Compound  Case  Method  Remark  Result
missing oxygen atom in amorphous Ga-Zn oxide with an Ga-to-Zn atomic ratio of 1:1  site mean  DD-PBE0  a learned potential made the glass; not checked against measurements; in r2SCAN it would probably ionise first at most sites; a larger cell would probably lower r2SCAN's barrier at some sites  lowest single-hop barrier (charge 0, the vacancy moves) 1.87 eV
interstitial H in amorphous In-Ga-Zn oxide (In:Ga:Zn = 1:2:1)  mean over sites  HSE06  a learned potential made the glass; not checked against measurements  lowest single-hop barrier (charge +1, the proton moves to another O) 0.79 eV
missing oxygen atom in amorphous Ga-Zn oxide with an Ga-to-Zn atomic ratio of 1:2  averaged over 8 sites with 1 Ga and 3 Zn around the O site  HSE06  a learned potential made the glass; not checked against measurements  lowest single-hop barrier (charge +2, the vacancy moves) 0.69 eV
interstitial H in amorphous In-Ga-Zn-O with an In:Ga:Zn atomic ratio of 1:1:4  site mean  r2SCAN  a learned potential made the glass; not checked against measurements  lowest single-hop barrier (charge +1, the proton moves to another O) 0.60 eV
O vacancy in a-InGaZnO4  averaged over 4 sites with 2 In and 1 Ga around the O site  HSE06  a learned potential made the glass; not checked against measurements  lowest single-hop barrier (charge +2, the vacancy moves) 0.57 eV
interstitial H in amorphous In-Ga oxide (In:Ga = 1:5)  mean over sites  DD-PBE0  a learned potential made the glass; not checked against measurements; in r2SCAN it would probably ionise first at some sites  lowest single-hop barrier (charge -1, H moves among the metals) 0.83 eV
an O vacancy holding one H in amorphous In-Ga-Zn oxide (In:Ga:Zn = 1:1:2)  mean over sites  HSE06 (relaxed in HSE06)  a learned potential made the glass; not checked against measurements  lowest single-hop barrier (charge +1, from H on metal to a hydroxyl) 1.23 eV; lowest single-hop barrier (charge +1, H moves among the metals) 1.79 eV
two H trapped at one O vacancy in amorphous Ga2O3  site mean  r2SCAN  a learned potential made the glass; not checked against measurements  lowest single-hop barrier (charge 0, from two H on metals to H2) 1.35 eV; lowest single-hop barrier (charge 0, H moves among the metals) 0.88 eV; lowest single-hop barrier (charge 0, from two H on metals to one H on metal and a hydroxyl) 1.36 eV
V_O containing one H in amorphous In_2Ga_1Zn_2O_x  site mean  HSE06 (relaxed in HSE06)  a learned potential made the glass; not checked against measurements; in r2SCAN it would probably ionise first at some sites  lowest single-hop barrier (charge +1, from H on metal to a hydroxyl) 1.27 eV
missing oxygen atom in amorphous In-Zn oxide with an In-to-Zn atomic ratio of 1:1  site mean  DD-PBE0  a learned potential made the glass; not checked against measurements; only 8 of 28 sites gave a value; in r2SCAN it would probably ionise first at most sites; a larger cell would probably lower r2SCAN's barrier at most sites  lowest single-hop barrier (charge 0, the vacancy moves) 1.95 eV
interstitial H in amorphous In-Ga-Zn-O with an In:Ga:Zn atomic ratio of 1:3:2  averaged over 8 sites with neighbourhood 1 In + 1 Zn  HSE06  a learned potential made the glass; not checked against measurements; in r2SCAN it would probably ionise first at some sites  lowest single-hop barrier (charge -1, H moves among the metals) 0.70 eV
(H2)_i in amorphous In–Ga–Zn–O (In:Ga:Zn = 3:1:2)  sites beside voids, averaged  HSE06  a learned potential made the glass; not checked against measurements  lowest single-hop barrier (charge 0, from H2 to one H on metal and a hydroxyl) 0.57 eV; lowest single-hop barrier (charge 0, H2 moves to another place) 0.95 eV